{"compound": "BN", "space_group": "P-6m2", "system": "+2% biaxial strain in the (0001) plane", "method": "LDA", "remark": "doubtful: the k-points may have missed a band edge, or a crossing of bands", "electron band mass [m_e]": 0.80}
{"compound": "orthorhombic Al3P2As", "space_group": "#25", "method": "r²SCAN", "electron band mass [m_e]": 0.30}
{"compound": "tetragonal MgGaAlSe4", "space_group": "#82", "system": "4 GPa", "method": "r²SCAN", "remark": "doubtful", "electron band mass [m_e]": 0.90}
{"compound": "MoS2", "system": "two-dimensional crystal, uniaxially strained by +3% along a shortest lattice vector", "method": "GFN1-xTB (tight binding)", "electron band mass [m_e]": 0.52}
{"compound": "monoclinic MgZnSi2N4", "space_group": "#4", "system": "uniaxial strain ∥ [001]: -1.5%", "method": "LDA", "electron band mass [m_e]": 0.36}
{"compound": "rhombohedral InScAsCl", "space_group": "#160", "system": "at the lattice parameters of InGaAsCl", "method": "r²SCAN", "electron band mass [m_e]": 0.51}
{"compound": "cristobalite-like GeSe2", "space_group": "#122", "system": "uniaxial strain ∥ [100]: -2.4%", "method": "GGA-PBEsol", "electron band mass [m_e]": 0.50}
{"compound": "rock-salt MgS", "space_group": "Fm-3m", "system": "+2.25% biaxial strain in the (111) plane, other dimensions held", "method": "GGA-PBEsol", "electron band mass [m_e]": 0.34}
{"compound": "monoclinic Hf5S3Se7", "space_group": "#8", "method": "optB86b-vdW", "remark": "doubtful", "electron band mass [m_e]": 0.49}
{"compound": "monoclinic W4S7Te", "space_group": "#8", "system": "uniaxial strain ∥ [100]: +1.6%", "method": "GFN1-xTB (tight binding)", "electron band mass [m_e]": 0.97}
{"compound": "GeSi4C5", "space_group": "R3m", "method": "WC", "electron band mass [m_e]": 0.37}
{"compound": "hexagonal Cs3AuSe", "space_group": "#194", "system": "at the lattice parameters of Cs3AuS", "method": "GGA-PBE", "electron band mass [m_e]": 0.57}
{"compound": "rhombohedral Sc3AlO6", "space_group": "#146", "method": "PW91", "electron band mass [m_e]": 2.54}
{"compound": "tetragonal CaPbSn2O6", "space_group": "#123", "method": "GGA-PBE", "electron band mass [m_e]": 0.23}
{"compound": "trigonal Mg2CdZn3O6", "space_group": "#156", "system": "biaxially strained by +1% in the (0001) plane", "method": "GGA-PBE", "electron band mass [m_e]": 0.21}
{"compound": "monoclinic Cd4SSeTe2", "space_group": "#6", "system": "1 GPa", "method": "GGA-PBE", "electron band mass [m_e]": 0.06}
{"compound": "tetragonal ZnSnO2", "space_group": "#99", "system": "6 GPa", "method": "GLLB-SC", "electron band mass [m_e]": 0.48}
{"compound": "trigonal LiGaS2", "space_group": "#156", "method": "GGA-PBEsol", "electron band mass [m_e]": 0.19}
{"compound": "trigonal CdZn2S3", "space_group": "#156", "system": "ε_biax = +1.6% in the (0001) plane, all other strains zero", "method": "mBJ", "electron band mass [m_e]": 0.28}
{"compound": "orthorhombic Ti2N2O", "space_group": "#36", "system": "uniaxial strain ∥ [100]: +2%", "method": "LDA+U", "remark": "doubtful: the k-points may have missed a band edge, or a crossing of bands", "electron band mass [m_e]": 0.93}
{"compound": "orthorhombic Ga2AlPAs2", "space_group": "#44", "method": "PBE+D4", "electron band mass [m_e]": 0.09}
{"compound": "trigonal Ca2PbF6", "space_group": "#164", "method": "LAK", "electron band mass [m_e]": 0.70}
{"compound": "monoclinic MoW3S6Se2", "space_group": "#8", "system": "+1.6% [001] uniaxial strain, lateral dimensions fixed", "method": "GFN1-xTB (tight binding)", "remark": "doubtful", "electron band mass [m_e]": 1.04}
{"compound": "rhombohedral ScLaBiAlO6", "space_group": "#146", "method": "LDA", "electron band mass [m_e]": 0.48}
{"compound": "monoclinic HfTi3O8", "space_group": "#12", "system": "biaxially strained by +1% in the (100) plane", "method": "GGA-PBEsol", "remark": "doubtful", "electron band mass [m_e]": 0.91}
{"compound": "orthorhombic Pb4Sn2S4TeSe", "space_group": "#38", "system": "biaxially strained by -0.5% in the (001) plane", "method": "GGA-PBE", "electron band mass [m_e]": 0.51}
{"compound": "rhombohedral WMoS4", "space_group": "#160", "system": "uniaxial strain ∥ [11-20]: +2%", "method": "GFN1-xTB (tight binding)", "remark": "doubtful: it relaxed to a cell whose proportions differ from the given one's by over 8%", "electron band mass [m_e]": 0.83}
{"compound": "monoclinic Pb3ZrSn2O9", "space_group": "#8", "method": "GGA-PBEsol", "remark": "doubtful", "electron band mass [m_e]": 0.38}
{"compound": "CaAl2HfO6", "space_group": "Imm2", "method": "LDA", "electron band mass [m_e]": 1.10}
{"compound": "BaSrHfTiO6", "space_group": "Pmmm", "system": "-2% biaxial strain in the (100) plane", "method": "r²SCAN", "electron band mass [m_e]": 0.67}
{"compound": "monoclinic MgSnZn2O4", "space_group": "#8", "system": "uniaxial strain ∥ [001]: +3%", "method": "rev-vdW-DF2", "electron band mass [m_e]": 0.24}
{"compound": "SnGeN2", "space_group": "Ima2", "system": "-1.5% biaxial strain in the (001) plane", "method": "GGA-PBEsol", "electron band mass [m_e]": 0.26}